Relaxed structures from a DFT study of the reaction O-H* + SiH3(NsBu2) → O-SiH2(NsBu2)* + H2 (first ligand exchange; NsBu2 = di-sec-butylamido) on α-cristobalite SiO2(101) with 4.9 single silanols per nm²

They can include metastable forms, forms that only their symmetry keeps from distorting, and reference structures, such as a clean host or a free molecule. Many lattices were held, and may come from another functional. Learned potentials proposed many of the starting structures, and made any amorphous part.

A slab (8 C, 35 H, 1 N, 64 O and 33 Si atoms), relaxed in r2SCAN+rVV10 with the first 40 atoms held:
141
Lattice="12.8567 0 0 -2.0524 12.6918 0 0 0 27.5" pbc="T T F"
H 7.08 2.814 6
H 3.353 5.987 6
H -0.375 9.16 6
H 8.755 12.333 6
H 1.73 0.184 6.474
H 10.859 3.357 6.474
H 7.132 6.53 6.474
H 3.405 9.703 6.474
O 5.86 1.102 7.332
O 2.133 4.275 7.332
O 11.262 7.448 7.332
O 7.535 10.621 7.332
Si 6.589 2.542 7.355
Si 2.862 5.715 7.355
Si -0.866 8.888 7.355
Si 8.264 12.061 7.355
Si 2.254 0.295 7.843
O 9.267 0.518 7.773
Si 11.383 3.467 7.843
O 5.539 3.691 7.773
Si 7.656 6.64 7.843
O 1.812 6.864 7.773
Si 3.929 9.813 7.843
O 10.941 10.037 7.773
O 0 2.816 7.898
O 9.129 5.989 7.898
O 5.402 9.162 7.898
O 1.675 12.335 7.898
Si 5.232 0.017 8.345
O 2.383 1.84 8.29
Si 1.505 3.19 8.345
O 11.512 5.013 8.29
Si 10.634 6.363 8.345
O 7.785 8.186 8.29
Si 6.907 9.536 8.345
O 4.058 11.358 8.29
O 7.806 2.577 8.414
O 4.078 5.75 8.414
O 0.351 8.923 8.414
O 9.481 12.096 8.414
Si 10.775 11.238 8.846
Si 9.108 1.719 8.854
O 10.409 2.677 8.864
Si 5.379 4.893 8.853
O 6.682 5.848 8.865
Si 1.65 8.066 8.854
O 2.955 9.019 8.867
O -0.773 12.188 8.868
O 5.25 0.635 9.839
O 1.532 3.825 9.827
O 10.672 7.006 9.822
O 6.932 10.173 9.825
O 10.52 10.657 10.33
O 8.934 1.149 10.355
O 5.189 4.327 10.356
O 1.45 7.497 10.355
O 0.119 2.109 11.229
O 9.23 5.307 11.206
O 5.484 8.492 11.226
Si 4.61 0.37 11.298
Si 0.873 3.543 11.267
Si 10.002 6.731 11.257
Si 6.268 9.911 11.268
O 1.762 11.648 11.254
O -0.168 4.728 11.615
O 8.964 7.917 11.6
O 5.251 11.112 11.617
O 3.596 1.579 11.656
Si 11.046 10.82 11.848
Si 9.411 1.35 11.892
Si 5.676 4.528 11.889
Si 1.926 7.677 11.893
O -0.342 10.172 11.974
O 10.885 0.739 12.14
O 7.152 3.922 12.119
O 3.407 7.078 12.109
O 9.53 2.914 12.283
O 5.785 6.09 12.29
O 2.02 9.231 12.326
Si 1.168 10.606 12.347
O -1.665 12.375 12.27
O 5.771 0.376 12.423
Si 12.441 1.081 12.374
O 2.035 3.573 12.393
Si 8.699 4.294 12.362
O 11.16 6.745 12.389
Si 4.947 7.468 12.37
O 7.431 9.912 12.392
Si -0.386 5.866 12.75
Si 8.743 9.039 12.748
O 8.356 0.572 12.831
Si 3.365 2.732 12.771
O 4.636 3.729 12.838
O 0.896 6.847 12.829
O 10.02 10.032 12.822
Si 5.061 12.229 12.783
O -0.167 1.774 13.832
O 8.918 5.018 13.811
O 5.127 8.183 13.827
O 1.261 11.32 13.781
H 0.745 1.737 14.156
O 3.001 2.085 14.222
H 9.819 4.962 14.164
O -0.741 5.155 14.174
H 6.025 8.179 14.188
O 8.422 8.315 14.171
O 4.898 11.526 14.231
H -0.382 4.272 14.323
H 8.711 7.398 14.267
H 4.821 10.565 14.254
H 3.586 1.415 14.596
H 0.119 8.549 14.773
H 11.341 9.209 14.931
H 10.799 11.433 14.868
Si 1.555 11.184 15.399
C -0.718 8.694 15.466
H 2.579 10.137 15.592
H -1.076 7.699 15.751
H 2.049 12.533 15.771
C 10.705 11.668 15.93
H 1.685 0.129 16.048
H 10.07 12.552 16.025
N 0.187 10.845 16.344
H 10.191 10.835 16.417
C -0.788 11.939 16.559
C -0.251 9.478 16.693
H 1.618 8.392 16.752
C 0.813 8.668 17.444
H -1.1 9.596 17.379
H 0.337 7.723 17.737
C -0.917 12.315 18.039
H 0.285 0.309 18.144
H 2.614 1.205 18.076
H 1.993 10.221 18.395
H 1.201 12.307 18.5
C 2.388 0.273 18.604
H -1.178 11.418 18.615
C 1.395 9.35 18.671
H 2.041 8.666 19.228
H 0.606 9.694 19.348
H 2.274 0.511 19.664

A slab (8 C, 35 H, 1 N, 64 O and 33 Si atoms), relaxed in r2SCAN+rVV10 with the first 40 atoms held:
141
Lattice="12.8567 0 0 -2.0524 12.6918 0 0 0 27.5" pbc="T T F"
H 7.08 2.814 6
H 3.353 5.987 6
H -0.375 9.16 6
H 8.755 12.333 6
H 1.73 0.184 6.474
H 10.859 3.357 6.474
H 7.132 6.53 6.474
H 3.405 9.703 6.474
O 5.86 1.102 7.332
O 2.133 4.275 7.332
O 11.262 7.448 7.332
O 7.535 10.621 7.332
Si 6.589 2.542 7.355
Si 2.862 5.715 7.355
Si -0.866 8.888 7.355
Si 8.264 12.061 7.355
Si 2.254 0.295 7.843
O 9.267 0.518 7.773
Si 11.383 3.467 7.843
O 5.539 3.691 7.773
Si 7.656 6.64 7.843
O 1.812 6.864 7.773
Si 3.929 9.813 7.843
O 10.941 10.037 7.773
O 0 2.816 7.898
O 9.129 5.989 7.898
O 5.402 9.162 7.898
O 1.675 12.335 7.898
Si 5.232 0.017 8.345
O 2.383 1.84 8.29
Si 1.505 3.19 8.345
O 11.512 5.013 8.29
Si 10.634 6.363 8.345
O 7.785 8.186 8.29
Si 6.907 9.536 8.345
O 4.058 11.358 8.29
O 7.806 2.577 8.414
O 4.078 5.75 8.414
O 0.351 8.923 8.414
O 9.481 12.096 8.414
Si 10.775 11.238 8.847
Si 9.107 1.72 8.854
O 10.409 2.676 8.864
Si 5.379 4.893 8.854
O 6.682 5.847 8.865
Si 1.65 8.066 8.854
O 2.955 9.019 8.867
O -0.773 12.187 8.868
O 5.248 0.629 9.842
O 1.537 3.828 9.825
O 10.674 7.005 9.823
O 6.933 10.173 9.826
O 10.518 10.661 10.331
O 8.928 1.151 10.355
O 5.188 4.327 10.356
O 1.449 7.5 10.355
O 0.128 2.1 11.213
O 9.231 5.306 11.206
O 5.492 8.489 11.227
Si 4.614 0.365 11.303
Si 0.877 3.537 11.263
Si 10.007 6.727 11.259
Si 6.274 9.909 11.27
O 1.772 11.641 11.274
O -0.174 4.713 11.612
O 8.973 7.916 11.605
O 5.255 11.109 11.622
O 3.598 1.574 11.659
Si 11.046 10.823 11.849
Si 9.412 1.35 11.891
Si 5.675 4.526 11.89
Si 1.927 7.672 11.893
O -0.342 10.174 11.97
O 10.888 0.74 12.126
O 7.152 3.919 12.116
O 3.411 7.078 12.102
O 9.53 2.913 12.286
O 5.786 6.087 12.293
O 2.013 9.222 12.341
O -1.664 12.377 12.274
O 5.78 0.378 12.425
Si 12.442 1.084 12.363
O 2.036 3.567 12.39
Si 8.698 4.292 12.361
O 11.166 6.735 12.389
Si 4.95 7.467 12.369
O 7.438 9.909 12.393
Si 1.166 10.601 12.363
Si -0.383 5.852 12.748
O 8.363 0.568 12.833
Si 3.365 2.728 12.772
O 4.636 3.726 12.838
O 0.905 6.826 12.822
Si 8.75 9.038 12.753
O 10.024 10.035 12.828
Si 5.066 12.227 12.787
O -0.174 1.794 13.815
O 8.913 5.019 13.81
O 5.126 8.181 13.826
O 1.244 11.308 13.802
H 0.732 1.742 14.156
O 3 2.081 14.222
H 9.811 4.958 14.169
O -0.729 5.139 14.174
H 6.023 8.178 14.191
O 8.433 8.312 14.176
O 4.902 11.526 14.235
H -0.4 4.239 14.298
H 8.704 7.388 14.26
H 4.816 10.566 14.259
H 3.579 1.402 14.589
H -1.19 9.228 14.63
H 0.41 8.475 14.788
H 10.929 11.68 14.859
C -0.543 8.657 15.298
Si 1.526 11.14 15.422
H -1.007 7.682 15.469
H 2.546 10.084 15.582
H 2.017 12.48 15.83
C 10.752 11.752 15.934
H 10.124 12.628 16.117
H 10.186 10.868 16.241
H 1.754 0.113 16.36
N 0.16 10.787 16.365
C -0.315 9.408 16.607
C -0.784 11.873 16.693
H 0.096 6.587 17.082
H 1.607 8.564 17.099
H -1.284 9.495 17.115
C 0.616 8.651 17.558
C 0.099 7.268 17.937
C -1.004 12.008 18.202
H -0.924 7.321 18.325
H 0.276 0.078 18.364
H 0.744 9.261 18.459
H 2.703 0.651 18.618
H -1.421 11.069 18.591
H 0.725 6.817 18.712
H 1.041 11.634 18.818
C 0.257 12.381 18.965
H 0.067 12.467 20.037

A slab (8 C, 35 H, 1 N, 64 O and 33 Si atoms), relaxed in r2SCAN+rVV10 with the first 40 atoms held:
141
Lattice="12.8567 0 0 -2.0524 12.6918 0 0 0 27.5" pbc="T T F"
H 7.08 2.814 6
H 3.353 5.987 6
H -0.375 9.16 6
H 8.755 12.333 6
H 1.73 0.184 6.474
H 10.859 3.357 6.474
H 7.132 6.53 6.474
H 3.405 9.703 6.474
O 5.86 1.102 7.332
O 2.133 4.275 7.332
O 11.262 7.448 7.332
O 7.535 10.621 7.332
Si 6.589 2.542 7.355
Si 2.862 5.715 7.355
Si -0.866 8.888 7.355
Si 8.264 12.061 7.355
Si 2.254 0.295 7.843
O 9.267 0.518 7.773
Si 11.383 3.467 7.843
O 5.539 3.691 7.773
Si 7.656 6.64 7.843
O 1.812 6.864 7.773
Si 3.929 9.813 7.843
O 10.941 10.037 7.773
O 0 2.816 7.898
O 9.129 5.989 7.898
O 5.402 9.162 7.898
O 1.675 12.335 7.898
Si 5.232 0.017 8.345
O 2.383 1.84 8.29
Si 1.505 3.19 8.345
O 11.512 5.013 8.29
Si 10.634 6.363 8.345
O 7.785 8.186 8.29
Si 6.907 9.536 8.345
O 4.058 11.358 8.29
O 7.806 2.577 8.414
O 4.078 5.75 8.414
O 0.351 8.923 8.414
O 9.481 12.096 8.414
Si 9.109 1.722 8.85
O 10.409 2.679 8.863
Si 5.378 4.893 8.853
O 6.681 5.848 8.864
Si 1.65 8.065 8.854
O 2.954 9.02 8.867
Si 10.775 11.237 8.851
O -0.773 12.187 8.868
O 5.245 0.622 9.846
O 1.531 3.828 9.825
O 10.678 7.018 9.815
O 6.914 10.177 9.822
O 10.528 10.663 10.342
O 8.945 1.155 10.351
O 5.188 4.321 10.354
O 1.45 7.492 10.353
O 0.135 2.112 11.241
O 9.195 5.344 11.185
Si 9.989 6.754 11.242
Si 4.602 0.379 11.308
Si 0.877 3.553 11.269
O 5.453 8.528 11.254
Si 6.248 9.942 11.268
O 1.734 11.667 11.286
O -0.173 4.733 11.611
O 8.965 7.956 11.569
O 5.251 11.161 11.612
O 3.599 1.602 11.652
Si 9.424 1.392 11.881
Si 5.674 4.538 11.885
Si 1.92 7.676 11.893
Si 11.033 10.825 11.87
O -0.356 10.173 12.019
O 10.889 0.768 12.147
O 7.15 3.93 12.121
O 3.396 7.071 12.121
O 9.552 2.961 12.247
Si 8.694 4.323 12.347
O 5.786 6.106 12.261
O 2.022 9.234 12.311
O -1.674 12.378 12.291
O 5.755 0.379 12.442
Si 12.446 1.094 12.388
O 2.04 3.599 12.39
O 11.142 6.746 12.378
Si 4.935 7.475 12.381
O 7.424 9.951 12.377
Si 1.162 10.601 12.366
Si -0.402 5.872 12.741
Si 8.717 9.056 12.731
O 8.349 0.65 12.819
Si 3.365 2.751 12.772
O 4.637 3.748 12.844
O 0.874 6.863 12.827
O 10 10.041 12.843
Si 5.081 12.28 12.782
O -0.163 1.785 13.846
O 8.916 5.049 13.794
O 1.28 11.282 13.821
O 5.109 8.151 13.853
H 9.817 5 14.147
O 8.338 8.294 14.121
H 0.751 1.76 14.17
O 2.987 2.099 14.216
O -0.759 5.17 14.169
H 8.625 7.374 14.209
H 6.016 8.213 14.184
O 5.034 11.605 14.248
H -0.4 4.288 14.328
H 4.696 10.707 14.329
H 3.553 1.415 14.593
H -0.811 8.262 14.577
H -0.916 10.661 14.972
H 10.453 8.717 15.205
H 3.062 10.336 15.422
Si 1.736 10.985 15.373
C -1.345 8.639 15.452
H 1.074 7.308 15.682
H 2.662 8.046 15.918
C -0.809 10.009 15.852
H 1.854 12.364 15.931
H -1.789 12.644 16.141
N 0.634 9.962 16.158
H -1.245 7.907 16.258
C 1.741 7.744 16.427
H 10.16 10.436 16.782
C -1.638 10.651 16.971
C 1.09 8.94 17.124
C -1.439 12.158 17.059
H 2.001 6.968 17.152
H -0.384 12.413 17.191
H 0.193 8.588 17.649
H 2.925 9.917 17.721
H -1.392 10.171 17.926
H -1.992 12.592 17.895
C 2.022 9.514 18.199
H 1.048 11.432 18.5
H 2.366 8.677 18.818
C 1.379 10.571 19.084
H 0.505 10.167 19.604
H 2.08 10.929 19.841

A slab (8 C, 35 H, 1 N, 64 O and 33 Si atoms), relaxed in r2SCAN+rVV10 with the first 40 atoms held:
141
Lattice="12.8567 0 0 -2.0524 12.6918 0 0 0 27.5" pbc="T T F"
H 7.08 2.814 6
H 3.353 5.987 6
H -0.375 9.16 6
H 8.755 12.333 6
H 1.73 0.184 6.474
H 10.859 3.357 6.474
H 7.132 6.53 6.474
H 3.405 9.703 6.474
O 5.86 1.102 7.332
O 2.133 4.275 7.332
O 11.262 7.448 7.332
O 7.535 10.621 7.332
Si 6.589 2.542 7.355
Si 2.862 5.715 7.355
Si -0.866 8.888 7.355
Si 8.264 12.061 7.355
Si 2.254 0.294 7.843
O 9.266 0.518 7.774
Si 11.383 3.467 7.843
O 5.539 3.691 7.774
Si 7.656 6.64 7.843
O 1.812 6.864 7.774
Si 3.929 9.813 7.843
O 10.942 10.037 7.774
O 0 2.816 7.898
O 9.129 5.989 7.898
O 5.402 9.162 7.898
O 1.675 12.335 7.898
Si 5.232 0.017 8.345
O 2.383 1.84 8.29
Si 1.505 3.19 8.345
O 11.512 5.013 8.29
Si 10.634 6.363 8.345
O 7.785 8.186 8.29
Si 6.907 9.536 8.345
O 4.058 11.358 8.29
O 7.806 2.577 8.414
O 4.078 5.75 8.414
O 0.351 8.923 8.414
O 9.48 12.096 8.414
Si 10.775 11.238 8.848
Si 9.108 1.719 8.854
O 10.409 2.676 8.866
Si 5.379 4.893 8.854
O 6.682 5.848 8.866
Si 1.65 8.066 8.854
O 2.955 9.02 8.867
O -0.773 12.187 8.869
O 5.251 0.632 9.841
O 1.535 3.827 9.826
O 10.672 7.005 9.824
O 6.933 10.174 9.826
O 10.517 10.66 10.332
O 8.931 1.148 10.355
O 5.189 4.326 10.357
O 1.45 7.501 10.356
O 0.127 2.103 11.222
O 9.23 5.307 11.21
O 5.496 8.489 11.232
Si 4.615 0.367 11.302
Si 0.877 3.539 11.265
Si 10.006 6.729 11.26
Si 6.276 9.911 11.271
O 1.77 11.643 11.265
O -0.171 4.718 11.616
O 8.972 7.917 11.608
O 5.255 11.108 11.624
O 3.599 1.574 11.661
Si 11.049 10.821 11.849
Si 9.415 1.348 11.89
Si 5.678 4.524 11.89
Si 1.93 7.675 11.893
O -0.339 10.17 11.968
O 10.89 0.736 12.13
O 7.154 3.915 12.118
O 3.413 7.078 12.105
O 9.535 2.912 12.28
O 5.788 6.085 12.292
O 2.02 9.227 12.339
O -1.66 12.374 12.273
O 5.777 0.375 12.425
Si 12.444 1.08 12.369
O 2.038 3.571 12.391
Si 8.7 4.289 12.363
O 11.165 6.738 12.391
Si 4.952 7.465 12.371
O 7.442 9.916 12.392
Si 1.169 10.602 12.355
Si -0.381 5.859 12.749
O 8.363 0.572 12.833
Si 3.366 2.73 12.773
O 4.639 3.726 12.84
O 0.904 6.836 12.825
Si 8.752 9.042 12.755
O 10.032 10.031 12.831
Si 5.068 12.229 12.787
O -0.171 1.779 13.825
O 8.917 5.008 13.815
O 5.126 8.174 13.831
O 1.245 11.316 13.791
H 0.739 1.736 14.156
O 2.998 2.087 14.224
H 9.818 4.951 14.167
O -0.729 5.152 14.178
H 6.026 8.189 14.188
O 8.428 8.321 14.179
O 4.914 11.533 14.24
H -0.376 4.265 14.321
H 8.716 7.405 14.278
H 4.786 10.578 14.266
H 3.577 1.413 14.599
H -1.067 9.128 14.666
H 0.568 8.481 14.91
H 10.843 11.611 14.898
C -0.409 8.63 15.383
Si 1.52 11.195 15.413
H -0.818 7.637 15.589
H 2.558 10.162 15.609
H 1.989 12.552 15.793
C 10.706 11.729 15.975
H 10.066 12.599 16.142
H 1.691 0.152 16.294
H 10.17 10.849 16.343
N 0.154 10.84 16.355
C -0.27 9.459 16.658
C -0.807 11.912 16.677
H -1.262 9.526 17.12
H 0.207 6.691 17.342
H 1.661 8.716 17.264
C 0.654 8.799 17.687
C 0.172 7.428 18.148
C -0.974 12.091 18.188
H 0.272 0.122 18.361
H 2.659 0.847 18.504
H -0.861 7.476 18.51
H 0.734 9.473 18.546
H -1.32 11.143 18.623
H 1.12 11.861 18.699
C 0.298 12.558 18.879
H 0.792 7.051 18.964
H 0.158 12.643 19.959

A slab (8 C, 35 H, 1 N, 64 O and 33 Si atoms), relaxed in r2SCAN+rVV10 with the first 40 atoms held:
141
Lattice="12.8567 0 0 -2.0524 12.6918 0 0 0 27.5" pbc="T T F"
H 7.08 2.814 6
H 3.353 5.987 6
H -0.375 9.16 6
H 8.755 12.333 6
H 1.73 0.184 6.474
H 10.859 3.357 6.474
H 7.132 6.53 6.474
H 3.405 9.703 6.474
O 5.86 1.102 7.332
O 2.133 4.275 7.332
O 11.262 7.448 7.332
O 7.535 10.621 7.332
Si 6.589 2.542 7.355
Si 2.862 5.715 7.355
Si -0.866 8.888 7.355
Si 8.264 12.061 7.355
Si 2.254 0.294 7.843
O 9.266 0.518 7.774
Si 11.383 3.467 7.843
O 5.539 3.691 7.774
Si 7.656 6.64 7.843
O 1.812 6.864 7.774
Si 3.929 9.813 7.843
O 10.942 10.037 7.774
O 0 2.816 7.898
O 9.129 5.989 7.898
O 5.402 9.162 7.898
O 1.675 12.335 7.898
Si 5.232 0.017 8.345
O 2.383 1.84 8.29
Si 1.505 3.19 8.345
O 11.512 5.013 8.29
Si 10.634 6.363 8.345
O 7.785 8.186 8.29
Si 6.907 9.536 8.345
O 4.058 11.358 8.29
O 7.806 2.577 8.414
O 4.078 5.75 8.414
O 0.351 8.923 8.414
O 9.48 12.096 8.414
Si 9.106 1.72 8.853
O 10.408 2.676 8.865
Si 5.377 4.889 8.853
O 6.679 5.848 8.867
Si 1.653 8.067 8.857
O 2.956 9.021 8.866
Si 10.778 11.239 8.852
O -0.774 12.192 8.867
O 5.268 0.674 9.812
O 1.529 3.829 9.827
O 10.665 7.007 9.823
O 6.891 10.175 9.831
O 5.18 4.281 10.338
O 10.556 10.667 10.347
O 8.929 1.15 10.355
O 1.471 7.514 10.367
Si 4.579 0.421 11.241
O 9.172 5.36 11.221
O 1.739 11.698 11.192
O 0.064 2.178 11.252
Si 0.858 3.591 11.269
Si 9.976 6.767 11.256
O 5.467 8.531 11.298
Si 6.249 9.949 11.294
O 3.545 1.624 11.551
O -0.147 4.813 11.597
O 8.968 7.983 11.583
O 5.238 11.155 11.661
Si 9.395 1.383 11.89
Si 5.647 4.501 11.874
Si 1.926 7.736 11.91
Si 11.056 10.87 11.874
O 7.126 3.909 12.133
O -0.325 10.256 12.066
O 10.859 0.766 12.168
O 5.753 6.071 12.21
O 3.39 7.119 12.188
O 9.522 2.953 12.251
O 2.038 9.304 12.293
Si 1.206 10.687 12.349
O -1.679 12.436 12.256
O 5.735 0.461 12.367
Si 12.411 1.13 12.388
O 2.014 3.603 12.404
Si 8.666 4.317 12.362
O 11.126 6.773 12.396
Si 4.952 7.458 12.406
O 7.44 9.979 12.389
Si 3.331 2.716 12.73
Si -0.394 5.93 12.746
Si 8.745 9.095 12.743
O 8.325 0.626 12.836
O 4.602 3.713 12.831
O 0.857 6.951 12.844
O 10.026 10.081 12.845
Si 5.007 12.311 12.771
O 1.374 11.499 13.746
O 8.888 5.018 13.822
O -0.189 1.8 13.856
O 5.208 8.035 13.899
H 3.273 1 14.145
O 3 1.931 14.122
H 0.732 1.776 14.157
H 9.794 4.978 14.16
O -0.73 5.196 14.164
H 6.13 8.183 14.156
O 8.396 8.351 14.151
O 4.741 11.649 14.218
H -0.376 4.309 14.295
H 8.7 7.441 14.254
H 1.926 11.202 14.51
H 2.998 8.967 14.622
H 1.385 9.12 15.355
H 5.637 0.865 15.47
C 2.432 8.877 15.551
Si 4.163 12.205 15.657
H 0.113 11.129 15.765
H 2.472 7.832 15.867
H 5.093 9.69 15.994
N 2.838 11.233 16.224
H 3.732 0.243 16.514
H 4.551 7.341 16.489
H 5.346 12.271 16.539
C 3.027 9.8 16.607
C 0.391 11.257 16.811
C 4.495 9.478 16.891
C 1.75 11.938 16.97
C 4.735 8.034 17.312
H 0.373 10.278 17.298
H -0.377 11.873 17.287
H 2.482 9.647 17.547
H 5.77 7.895 17.633
H 4.85 10.152 17.679
H 4.086 7.753 18.149
H 5.273 1.264 18.247
C 2.046 12.143 18.462
H 4.196 12.499 18.475
C 5.32 0.303 18.769
H 1.158 12.614 18.9
H 2.135 11.166 18.954
H 5.393 0.512 19.838
